Simulation summary

HfAuCuAl (space group F-43m), keeping the HfIrCuAl lattice; GGA-PBEsol; DOS within ~0.2 eV of E_F: 0.308 states/eV per atom; average Fermi velocity: 7.242 10⁵ m/s; direction-averaged ω_p: 5.590 eV; direction-averaged ρλ: 12.56 10⁻¹⁶ Ω m²
Ca3MoO6 (space group R3); r²SCAN (remark: doubtful); average electron effective mass: 2.62 m0
ZrCu2Zn (space group Fm-3m); PET-OMAD-S (machine-learned potential) (remark: without LO-TO splitting); highest optical phonon frequency at Γ: 224 cm-1
Ru2Pd4NiPtGe4 (space group I-42m); HSE; DOS within ~0.4 eV of E_F: 0.452 states/eV per atom; maximum phonon frequency at Γ (simulation cell): 306.4 cm-1
Sr6Bi3IBr2 (space group C2/m), +1.5% equibiaxial strain in (001); HSE; volume per atom: 40.1 Å³ per atom
Au2BrI (space group P-421m), -0.5% uniaxial strain along [110]; DD-r²SCANH+SOC; calculated energy band gap: 2.65 eV
Cu2MnZrTe4 (space group Fmm2); r²SCAN; hole effective mass (harmonic mean over directions): 1.155 m0; Voigt–Reuss–Hill shear modulus: 11.45 GPa; modulus of elasticity (Hill average): 31.88 GPa; maximum phonon frequency at Γ (simulation cell): 225.7 cm-1; largest local magnetic moment (spin contribution): 4.469 μB; ν (Hill average): 0.393
Sr2ZrTiO6 (space group Pm); GGA-PBEsol; aggregate compressional wave velocity V_P: 5.498 km/s; transverse elastic wave velocity in the polycrystal: 2.830 km/s; Debye temperature from elastic wave velocities: 365.4 K